{"formula": "Mo3W5", "sg": "C2", "xc": "r2SCAN", "density of states within about 0.2 eV of the Fermi level [states/eV per atom]": 0.466}